When tetragonal Th3ON2Te2 (space group #115) is calculated with r²SCAN+rVV10, the formation energy is -2.41 eV/atom. We ran r²SCAN+rVV10 on monoclinic WMoO6 (space group #14) and found that its density ρ is 6.11 g/cm³, its ΔE vs. competing phases is 3 meV/atom and its atomisation energy per atom is 6.15 eV/atom. We ran r²SCAN+U+rVV10 on orthorhombic MnP4O11 (space group #67) and found that its calculated direct gap E_g^dir is 3.63 eV. We ran r²SCAN+rVV10 on cubic Li2AgAs (space group #216) and found that its cell volume per atom is 15.3 A^3/atom.